| Formula | Symmetry | Method | Result |
|---|---|---|---|
| Mg₂NiRh₅B₂ | #127 | DFT-r2SCAN | first-neighbor distance r(Rh–B) 2.13 angstrom; first-neighbor distance r(Ni–Rh) 2.54 angstrom; first-neighbor distance r(Mg–B) 2.58 angstrom |
| C₁₂H₉ClN₂O₄ | #2 | r2SCAN+rVV10 | volume per atom 9.7 Å³/atom |
| Sc₆Zn₂₃Si | #225 | DFT-r2SCAN | B_0 94 GPa |
| CuAu₃Ga₂ | #59 | DFT-r2SCAN | density of electronic states at ε_F 0.32 per eV per atom |
| PbEuI₄ | #10 | r2SCAN+rVV10 | electron m* (∥ b) 0.27 mₑ; conduction-band effective mass along c 0.97 mₑ; electron effective mass along [100] 3.8 mₑ |
| Ca₆N₃IF₂ | #164 | r2SCAN shifted to the HSE06 gap | static refractive index n(0) 2.13; high-frequency dielectric constant 4.53; real refractive index (589 nm) 2.24; birefringence Δn at long wavelengths 0.032; birefringence Δn at 589 nm 0.033; threshold energy for direct absorption of 1 per micrometer 3.05 eV |
| ZrCu₂Zn₉ | #191 | DFT-r2SCAN | Zr 4d orbital occupancy per atom 3.7; band center ε_4d − E_F of occupied Zr states -1.97 eV; Cu 3d orbital occupancy per atom 9.8; band center ε_3d − E_F of occupied Cu states -3.62 eV; Zn 3d orbital occupancy per atom 10; band center ε_3d − E_F of occupied Zn states -7.82 eV |
| Ca₂LaCo₄Ga₂ | #12 | DFT-r2SCAN | EFG V_zz (Ca) 2.71 ×10²¹ V/m²; asymmetry parameter of the electric field gradient at Ca 0.86; absolute value of the nuclear quadrupole coupling constant of calcium 2.67 MHz; max. NQR freq. (Ca) 0.527 MHz; EFG V_zz (La) -15.6 ×10²¹ V/m²; asymmetry parameter of the electric field gradient at La 0.06 |
| Co₂Rh₅Pt₅ | #12 | DFT-r2SCAN | B_0 245 GPa |
| C12H20ClN5 | P-1 | r2SCAN+rVV10 | splitting of the top two valence bands 0.00 eV |
| TlNiPuF6 | P-31c | r2SCAN+U | EFG V_zz (F) 4.83 ×10²¹ V/m²; asymmetry parameter of the electric field gradient at F 0.57 |
| ZrMnFe | #74 | DFT-r2SCAN | zirconium 4d density of states at the Fermi energy per eV per zirconium atom 0.32; manganese 3d density of states at the Fermi energy per eV per manganese atom 0.81; iron 3d density of states at the Fermi energy per eV per iron atom 0.71 |
| Li₃Ir₂H₉ | #194 | DFT-r2SCAN | energy above the convex hull 31 meV atom⁻¹; atomisation energy per atom 3.21 eV per atom; theoretical density 5.71 g cm⁻³; formation energy with SOC -0.349 eV per atom |
| ordered RbI₀.₅Br₀.₂₅Cl₀.₂₅ | #10 | r2SCAN+rVV10 | formation energy per atom -1.91 eV per atom |
| CsLiWO4 | Cc | r2SCAN shifted to the HSE06 gap | static refractive index n(0) 1.67; high-frequency dielectric constant 2.79; real refractive index (589 nm) 1.69; birefringence Δn at long wavelengths 0.001; birefringence Δn at 589 nm 0.001; V_d 42 |
| Mg5Rh2AgBi2 | P4/mbm | DFT-r2SCAN | mean net atomic charge of Mg from Bader analysis 1.51 e; mean net atomic charge of Rh from Bader analysis -2.24 e; mean net atomic charge of Ag from Bader analysis -1.87 e; mean net atomic charge of Bi from Bader analysis -0.60 e |
| Ca₂Cu₁₇ | #166 | DFT-r2SCAN | ρλ along the worst axis 13.9 ×10⁻¹⁶ Ω m² |
| Ca₂MnCu₃As₄ | #115 | DFT-r2SCAN | net magnetic moment μ 0.00 Bohr magnetons per atom |
| Mg₄Au₅Ge | #123 | DFT-r2SCAN | C_abs/V of a small sphere in water (400–700 nm) 10 μm²/μm³; C_abs/V of a small sphere in water (700–1350 nm) 2.2 μm²/μm³ |
| YMnW₂O₈ | #1 | r2SCAN+U | K/G 2.39; v_l 4.72 km s⁻¹; speed of sound (transverse waves) 2.45 km s⁻¹; average elastic wave velocity v_m 2.74 km s⁻¹; characteristic Debye temperature Θ 351 K; κ_ph,min 0.99 W/mK |
| CaCoGa | #129 | DFT-r2SCAN | formation energy per atom -0.28 eV per atom |
| SrCu₂Se₂ | #62 | DFT-r2SCAN | calculated minimum direct band gap 0.84 eV |
| KLiHfO₃ | #63 | DFT-r2SCAN | average electron effective mass 0.87 mₑ |
| ScZrGe | #129 | DFT-r2SCAN | first-neighbor distance r(Sc–Ge) 2.81 angstrom; nearest-neighbour spacing d(Zr–Zr) 2.88 angstrom |